[r2SCAN+rVV10] AgAlSe2 (P-4m2): Ag-projected ⟨ωph⟩ = 74 1/cm, Al-projected ⟨ωph⟩ = 304 1/cm, Se-projected ⟨ωph⟩ = 152 1/cm
[r²SCAN] GaAlO2 (R-3m): Ga-projected ⟨ωph⟩ = 146 1/cm, Al-projected ⟨ωph⟩ = 446 1/cm, O-projected ⟨ωph⟩ = 519 1/cm
[r2SCAN+rVV10] Al2Mg2S5 (P-3m1): Mg-projected ⟨ωph⟩ = 242 1/cm, Al-projected ⟨ωph⟩ = 325 1/cm, S-projected ⟨ωph⟩ = 250 1/cm
[r2SCAN+rVV10] Ti(N3)Cl3 (P-1): Ti-projected ⟨ωph⟩ = 273 1/cm, N-projected ⟨ωph⟩ = 648 1/cm, Cl-projected ⟨ωph⟩ = 180 1/cm
[r2SCAN+rVV10] Cs2NaYSb2 (Ibam): Cs-projected ⟨ωph⟩ = 49 1/cm, Na-projected ⟨ωph⟩ = 141 1/cm, Y-projected ⟨ωph⟩ = 139 1/cm, Sb-projected ⟨ωph⟩ = 90 1/cm
[r²SCAN] LaNiSn (Pnma): La-projected ⟨ωph⟩ = 101 1/cm, Ni-projected ⟨ωph⟩ = 122 1/cm, Sn-projected ⟨ωph⟩ = 123 1/cm
[r²SCAN] K4UO10P2 (P4_2/nmc): K-projected ⟨ωph⟩ = 117 1/cm, U-projected ⟨ωph⟩ = 160 1/cm, P-projected ⟨ωph⟩ = 623 1/cm, O-projected ⟨ωph⟩ = 447 1/cm
[r2SCAN+U] RuCoSr2O6 (C2/m): Sr-projected ⟨ωph⟩ = 128 1/cm, Co-projected ⟨ωph⟩ = 236 1/cm, Ru-projected ⟨ωph⟩ = 266 1/cm, O-projected ⟨ωph⟩ = 393 1/cm